Simulation summary

H/Si(001)-(2×1) surface, reaction GaCH3(g) + H* → GaH(CH3)* (insertion in a surface bond) at a surface Ge atom next to Ge, 2.36 nm² cell | RPBE//r²SCAN+rVV10 (remark: not checked against measurements) | activation energy from the adsorbed state 0.81 eV | E(TS) − E(separated reactants) 0.78 eV | reverse barrier 1.63 eV
aluminium nitride, V<sub>N</sub>-Be<sub>Al</sub> pair, net spin 0 μB at charge +2 and 1 μB at charge +1 | HISS (remark: such barriers missed their lab check, and real ones can be far lower) | non-radiative electron-capture barrier by Marcus theory, starting from charge state +2 1.77 eV | classical thermal barrier for hole capture from the 1D configuration-coordinate model, starting charge state +1 0.11 eV | non-radiative hole-capture barrier by Marcus theory, starting from charge state +1 0.09 eV
molybdenum hemicarbide in Pbcn, No. 60, interstitial beryllium (Be<sub>i</sub>) diffusion, axes a < c < b | DFT (r2SCAN) (remark: not checked against measurements) | migration energy in the (010) plane 2.03 eV | 3D migration barrier 2.17 eV | solution energy at the highest saddle point, relative to bulk Be 3.73 eV
cubic diindium trioxide, Zn<sub>In</sub>-Zn<sub>In</sub> pair, charge -1, spin 1/2, on the In site with 6 O at a mean 2.18 Å and the In site with 6 O at a mean 2.19 Å, about C1 symmetry, nucleus: In with 6 O at 2.15 to 2.26 Å, 4.06 Å from the atom with the most spin | PBEsol on HSE06 geometries (remark: this charge is never the stable one; the isotropic part lacks core polarization) | A<sub>iso</sub>(¹¹⁵In) -44.5 MHz | axial component of the ¹¹⁵In hyperfine tensor, (A∥ − a<sub>iso</sub>)/2 0.62 MHz
elemental silicon, N<sub>i</sub>-Sb<sub>Si</sub> pair, in its lowest form at each charge | DFT (r2SCAN) | lowest principal value of the force dipole tensor at defect charge q = +2, Fermi level at the top of the valence band (positive when it dilates the crystal) 0.2 eV | middle principal elastic dipole moment at charge +2, Fermi level at VBM (sign convention: positive expands the crystal) 13.3 eV | largest eigenvalue of the defect force-dipole tensor at charge +2, with the Fermi level at the valence band edge (positive when the defect expands the lattice) 21.1 eV
tungsten hemicarbide in P-31m, No. 162, interstitial oxygen (O<sub>i</sub>) diffusion, in the fastest direction, within the (001) plane | r²SCAN+rVV10 + harmonic transition-state theory on rescaled r²SCAN geometries and vibrations (remark: not checked against measurements; most of the impurity would be trapped at vacancies, so a measured diffusivity would be lower) | log10 of the diffusion coefficient in m²/s at 100 °C -20.7 | log10 of the diffusion coefficient in m²/s at 400 °C -14.5 | log10 of the diffusion coefficient in m²/s at 800 °C -11.6 | Arrhenius activation energy E<sub>a</sub> of diffusion at 400 °C 1.03 eV | log10 D<sub>0</sub> (D<sub>0</sub> in m²/s, T = 400 °C) -6.7
aluminum monophosphide in F-43m, No. 216, decohesion between adjacent (110) planes, cut between atomic planes 1.94 Å apart, with Al and P outermost on both sides | DFT (r2SCAN) | decohesion stress at 1.05 Å opening without atomic relaxation 17.3 GPa | decohesion stress at 1.4 Å opening without atomic relaxation 12.6 GPa | decohesion stress at 1.9 Å opening without atomic relaxation 6.60 GPa | decohesion stress at 2.6 Å opening without atomic relaxation 2.28 GPa | decohesion stress at 3.6 Å opening without atomic relaxation 0.51 GPa
gaseous WH2F, name: fluorodihydridotungsten | G0W0@ωB97X-D3(BJ)//ωB97X-D3(BJ) (remark: not checked against measurements) | E<sub>B</sub> of occupied level 7 (numbered from the HOMO, degenerate levels grouped) 12.8 eV | E<sub>B</sub> of occupied level 8 (numbered from the HOMO, degenerate levels grouped) 15.2 eV | E<sub>B</sub> of occupied level 9 (numbered from the HOMO, degenerate levels grouped) 15.5 eV | E<sub>B</sub> of occupied level 10 (numbered from the HOMO, degenerate levels grouped) 16.1 eV | E<sub>B</sub> of occupied level 11 (numbered from the HOMO, degenerate levels grouped) 36.0 eV
amorphous SiO2 with 4.1 OH per nm², band of the bend of OH bonded to Si (mixed with the Si-O stretch of OH bonded to Si; the lower in wavenumber of 2 such; one mode per cell) at the reacting site before the step O-SiHCl2* + H2O → O-SiHCl(OH)* + HCl (earlier: SiHCl3 binds at O-H and loses Cl as HCl), 1.5 nm² cell | r²SCAN+rVV10 (remark: not checked against measurements; one small patch, and a learned potential made the glass) | per-cell infrared absorption intensity for light polarized normal to the surface 120 km/mol
clean Al(111), ordered monolayer of the thiol C10H5F17S (R-SH → RS* + ½ H2, R = 1H,1H,2H,2H-perfluorodecyl), 2.42 molecules per nm², 1 per cell | optB88-vdW on rev-vdW-DF2 geometries (remark: not checked against measurements; a thicker slab binds a little more weakly) | energy of reaction per attached molecule starting from the unfunctionalised substrate and the gas (negative if downhill) -2.33 eV
m-hafnium(IV) oxide, Li<sub>i</sub>-N<sub>O</sub> pair, charge +1, spin 1/2, on the O site with 3 Hf at a mean 2.08 Å, about C1 symmetry, nucleus: O with 3 Hf at 2.05 to 2.14 Å, 2.81 Å from the atom with the most spin | PBEsol on HSE06 geometries (remark: this charge is never the stable one) | isotropic ¹⁷O HFCC -7.37 MHz | anisotropic part b of the ¹⁷O hyperfine interaction (A∥ = a<sub>iso</sub> + 2b) -7.53 MHz | ¹⁷O NQCC 0.69 MHz | Voronoi spin population of the atom 0.048 electrons
clean Ru(0001), one impact of a neutral 75 eV Ar atom, incident along the normal, aimed at a point 0.1 Å from the highest Ru atom, on a line that passes 0.10 Å from Ru at the top and 1.48 Å from Ru 2.0 Å below the top, slab at 0 K, depths below the host's highest atom, negative above it | r²SCAN molecular dynamics (remark: one trajectory, not a mean) | kinetic energy of the impinging particle at a simulation time of 0.7 fs 75.03 eV | kinetic energy of the impinging particle at a simulation time of 4.1 fs 74.99 eV | kinetic energy of the impinging particle at a simulation time of 7.5 fs 74.90 eV | kinetic energy of the impinging particle at a simulation time of 10.9 fs 73.85 eV | kinetic energy of the impinging particle at a simulation time of 14.5 fs 59.62 eV | kinetic energy of the impinging particle at a simulation time of 17.8 fs 6.58 eV